Simulation summary

the second intermediate in the aqueous cleavage of the Ge-O bond of Ge(OH)3-OSiH3 (a cluster model of SiGe's oxide) by acid hydrolysis with H3O⁺, 3 further explicit waters, etchant at 1 mol/L, associative path; at this point: adduct
functional: ωB97M-V/SMD//B3LYP-D4
Ge-O Wiberg bond order (bond to the leaving group): 0.41
intrinsic atomic orbital charge on the central Ge: 1.75 e
intrinsic atomic orbital charge on the leaving O: -0.83 e

cubic rhodium monosilicide (RhSi) (P213), 0.2 at.% excess Rh
functional: RPBE + transition-state theory with r²SCAN vibrations
remark: the same calculation in r2SCAN missed its lab check on diffusion in compounds; a lower path may exist
Arrhenius activation energy at 300 °C of the net-transport (not tracer) diffusivity of Si: 0.70 eV
log10 of the net-transport (not tracer) diffusivity of Si in cm²/s at 100 °C: -13.3
log10 of the net-transport (not tracer) diffusivity of Si in cm²/s at 300 °C: -9.9
log10 of the net-transport (not tracer) diffusivity of Si in cm²/s at 400 °C: -9.0

CrB-type calcium monosilicide, axes c < a < b
functional: r²SCAN + Boltzmann transport with electron-phonon scattering
remark: this method missed its lab check on Hall coefficients for a constant mean free path; so anisotropic that a polycrystal's value can lie far from the mean
ordinary weak-field Hall coefficient at 295 K (negative if electron-like) (field along a): -13.0 ×10⁻¹⁰ m³/C
ordinary weak-field Hall coefficient at 295 K (negative if electron-like) (field along b): 12.6 ×10⁻¹⁰ m³/C
ordinary weak-field Hall coefficient at 295 K (negative if electron-like) (field along c): 0.170 ×10⁻¹⁰ m³/C
ordinary weak-field Hall coefficient at 295 K (negative if electron-like) (averaged over directions): -0.081 ×10⁻¹⁰ m³/C

SiOCH, modeled as methylated amorphous SiO2 with 2.8 Si-CH3 and 1.4 OH per nm², reaction AlH3(NMe3) → AlH3* + NMe3 (AlH3(NMe3) = trihydrido(trimethylamine)aluminium), 1.45 nm² cell
functional: r²SCAN+rVV10
remark: this method missed its lab check on barriers; one patch of a glass that a learned potential made; the saddle may be that of another motion; the slab may have a lower form
activation barrier (from the adsorbed state): 0.87 eV
transition-state energy (relative to the separated reactants): 0.08 eV

aqueous cleavage of the Hf-O bond of Hf(OH)3-OAl(OH)2(H2O) (a cluster model of doped or mixed HfO2) by H3PO4, 3 further explicit waters, etchant at 1 mol/L, a path on which the metal first binds the new group
functional: ωB97M-V/C-PCM//B3LYP-D4
remark: this method missed its lab check; the metal has fewer neighbors than in many solids, so may react far more easily than its film; the metal may hold too few waters; ωB97M-V's barriers on metals are below measured ones; forms with a further bridge, which can be much lower, were left out
Gibbs energy barrier at 25 °C (largest rise from the reactants or any minimum reached first): 92.5 kJ/mol
log10 of the Eyring rate per bond in s⁻¹ (25 °C, 1 mol/L of etchant): -3.4

isolated Cd⁰–Bi⁰ atom pair, lowest electronic state found, positive if the Bi end is positive
functional: scalar-relativistic r²SCAN
dipole moment (0.9 Å apart): -6.40 D
dipole moment (1 Å apart): -0.72 D
dipole moment (1.1 Å apart): 0.39 D
dipole moment (1.2 Å apart): 0.05 D
dipole moment (1.3 Å apart): 0.38 D
dipole moment (1.4 Å apart): 0.00 D

amorphous In-Zn oxide (In:Zn = 1:1), O atom (neighbours Zn at 1.92 Å (which has 4 O), Zn at 1.92 Å (4 O), In at 2.24 Å (5 O), In at 2.44 Å (6 O)), defect-free, quenched sample 2, 1 eV broadening, energy scale calibrated to ZnO's measured peak
functional: r²SCAN with half a core hole
remark: such values missed their lab check; a learned potential made the glass
onset of the O K-edge absorption (where the cross-section reaches 0.25 Mb): 531.52 eV
centroid of the O K-edge absorption (over 528 to 548 eV): 538.47 eV
peak energy of the O K-edge absorption (1st of 2 peaks): 535.3 eV
peak energy of the O K-edge absorption (2nd of 2 peaks): 544.9 eV

amorphous gallium zinc oxide with an atomic Ga:Zn ratio of 1:2, O atom (bonded to 1 Ga and 2 Zn; 2.93 Å from the defect) at an O vacancy holding one H (charge -1; as H on metal; the missing O was bonded to 4 Zn; nearest metals Zn at 1.6 Å, Zn at 1.8 Å, Zn at 1.9 Å, Zn at 2.1 Å and Zn at 2.9 Å)
functional: r2SCAN
remark: such values missed their lab check; a learned potential made the glass; it may ionize in a larger cell; metals trap two of the electrons, and in HSE06 such forms are almost never as stable as charge +1
quadrupole coupling C_Q of ¹⁷O: 5.42 MHz
field-gradient asymmetry η: 0.73

solid ScF3 (Pm-3m), etch reaction ScF3(s) + 3 CH4(g) → Sc(CH3)3(g) + 3 HF(g)
functional: ωB97M-V//r²SCAN+rVV10
remark: only r2SCAN+rVV10 has a lab check's verdict
overall reaction energy per atom removed: 11.71 eV

gaseous Os(OH), name: hydroxoosmium
functional: ωB97X-D3(BJ)
Hirshfeld charge on the Os atom: 0.10 e
Hirshfeld charge on the hydroxo ligand: -0.10 e
Hirshfeld spin population on the Os atom: 2.81
Hirshfeld spin population on the hydroxo ligand: 0.19

amorphous InGaZnO4 with 6.9 OH per nm², surface Ga atom (bonded to 3 O, and to Br of the adsorbate; 1.1 Å below the adsorbate-free surface's top heavy atom) beside reacted HBr (split into Br (on Ga) and H (on O)), coverage 0.86 per nm²
functional: r²SCAN ΔSCF on r²SCAN+rVV10 geometries
remark: its lab check passed, but had no case like this; one small patch, and a learned potential made the glass; the surface is metastable, as it has a lower form; its calibration, in a metal, may not carry over; other products may be lower
core-level Ga 2p3/2 binding energy (from the vacuum level of the adsorbate-free surface, calibrated to one measured line): 1122.45 eV

H scission step BH2OC(CH3)(CHC(CH3)(O))* → BHOC(CH3)(CHC(CH3)(O))* + H* on the (211) facet of Rh
functional: RPBE//rev-vdW-DF2
activation barrier from the adsorbed reactant: 0.26 eV
energy of the transition state relative to the gas-phase reactant: -0.21 eV